Calculated properties

r²SCAN predicts that Ta4AuC2As [P-6m2] (+0.8% biaxial strain in the (0001) plane) has a ΔE vs. the undeformed cell of 2.107 meV/atom and a ⟨σ∥⟩ (tension positive) of 2.880 GPa.
GFN1-xTB (tight binding) gives Bi6S2Te7 [C2/m] ((100) plane strained biaxially by -1.5%) a ΔE vs. the undeformed cell of 3.828 meV/atom and a ⟨σ∥⟩ (tension positive) of -1.354 GPa.
PET-OMAD-S (machine-learned potential) predicts that ZrGeO4 [P4/nbm] (+2% biaxial strain in the (001) plane, other dimensions held) has a ΔE vs. the undeformed cell of 12.53 meV/atom and a ⟨σ∥⟩ (tension positive) of 9.376 GPa.
Stillinger-Weber (force field) predicts that Hg2Zn3S2Te3 [R3m] (under uniaxial strain of +3% in the [1-100] direction) has a ΔE vs. the undeformed cell of 4.445 meV/atom and an axial stress under uniaxial loading (tensile positive) of 1.756 GPa.
GGA-PBEsol gives BaTiAs2O8 [P-3] ((0001) plane strained biaxially by +1.5%) a ΔE vs. the undeformed cell of 1.062 meV/atom and a ⟨σ∥⟩ (tension positive) of 0.903 GPa.
r²SCAN gives In3AlN3As [Pm] ((100) plane strained biaxially by -2.4%) a ΔE vs. the undeformed cell of 15.25 meV/atom and a ⟨σ∥⟩ (tension positive) of -6.055 GPa.
SevenNet-l3i5 (machine-learned potential) gives Hf2Ge [I4/mcm] ((110) plane strained biaxially by -1.6%) a ΔE vs. the undeformed cell of 8.251 meV/atom and a ⟨σ∥⟩ (tension positive) of -4.389 GPa.
GFN1-xTB (tight binding) predicts that RhPt8 [I4/mmm] (under uniaxial strain of +1.5% in the [001] direction) has a ΔE vs. the undeformed cell of 0.364 meV/atom and an axial stress under uniaxial loading (tensile positive) of 0.492 GPa.
rev-vdW-DF2 predicts that W2S2SeTe [P3m1] ((0001) plane strained biaxially by -2%) has a ΔE vs. the undeformed cell of 12.77 meV/atom and a ⟨σ∥⟩ (tension positive) of -5.132 GPa.
rVV10 gives C12H12Br4CuN2 [P-1] ((100) plane strained biaxially by +1.6%) a ΔE vs. the undeformed cell of 0.409 meV/atom and a ⟨σ∥⟩ (tension positive) of 0.323 GPa.
r²SCAN gives KBe2F5 [C2] (under uniaxial strain of -0.5% in the [001] direction) a ΔE vs. the undeformed cell of 0.116 meV/atom and an axial stress under uniaxial loading (tensile positive) of -0.131 GPa.
MACE-MPA-0 (machine-learned potential) gives MgHf2Ni4Al [P-3m1] (+0.5% biaxial strain in the (10-10) plane) a ΔE vs. the undeformed cell of 0.612 meV/atom and a ⟨σ∥⟩ (tension positive) of 1.312 GPa.
GGA-PBEsol predicts that BaCuSb [P63/mmc] ((10-10) plane strained biaxially by +0.5%) has a ΔE vs. the undeformed cell of 0.379 meV/atom and a ⟨σ∥⟩ (tension positive) of 0.451 GPa.
r²SCAN gives PbCd4Se5 [Imm2] (-4.5% strain along the [001] axis, no transverse cell relaxation) a ΔE vs. the undeformed cell of 11.20 meV/atom and an axial stress under uniaxial loading (tensile positive) of -2.394 GPa.
MACE-MPA-0+D3(BJ) (machine-learned potential) predicts that Sb4Ta2O11 [P-1] (-1.5% biaxial strain in the (001) plane) has a ΔE vs. the undeformed cell of 4.232 meV/atom and a ⟨σ∥⟩ (tension positive) of -3.219 GPa.
rev-vdW-DF2 gives SiTe [Cmc21] (+1.5% strain along the [001] axis, no transverse cell relaxation) a ΔE vs. the undeformed cell of 1.475 meV/atom and an axial stress under uniaxial loading (tensile positive) of 1.289 GPa.
GGA-PBEsol predicts that PdCu8 [I4/mmm] (+2.4% strain along the [001] axis, no transverse cell relaxation) has a ΔE vs. the undeformed cell of 3.793 meV/atom and an axial stress under uniaxial loading (tensile positive) of 4.747 GPa.
MEAM (force field) predicts that A15 V3Ni ((001) plane strained biaxially by +1.2%) has a ΔE vs. the undeformed cell of 3.756 meV/atom and a ⟨σ∥⟩ (tension positive) of 3.751 GPa.
r2SCAN+rVV10 gives ordered CrS1.5Se0.5 [P3m1] ((0001) plane strained biaxially by +1%) a ΔE vs. the undeformed cell of 2.540 meV/atom and a ⟨σ∥⟩ (tension positive) of 2.405 GPa.
PET-OMAD-S (machine-learned potential) gives ZnV2Se4 [C2/m] (+1.5% biaxial strain in the (001) plane) a ΔE vs. the undeformed cell of 3.439 meV/atom and a ⟨σ∥⟩ (tension positive) of 2.015 GPa.
rVV10 gives C4H5N3O5 [P-1] ((001) plane strained biaxially by -3.6%) a ΔE vs. the undeformed cell of 3.104 meV/atom and a ⟨σ∥⟩ (tension positive) of -1.462 GPa.
r²SCAN predicts that PtPdSi2 [P21/m] ((010) plane strained biaxially by +2.4%) (remark: doubtful) has a ΔE vs. the undeformed cell of 11.33 meV/atom.
PET-MAD-S 1.6 (machine-learned potential) predicts that W3TaB4 [Amm2] ((100) plane strained biaxially by +2%) has a ΔE vs. the undeformed cell of 12.57 meV/atom and a ⟨σ∥⟩ (tension positive) of 9.424 GPa.
r²SCAN gives rock salt SnSe [Fm-3m] (+2.25% biaxial strain parallel to (111), zero out-of-plane strain) a ΔE vs. the undeformed cell of 8.868 meV/atom and a ⟨σ∥⟩ (tension positive) of 2.470 GPa.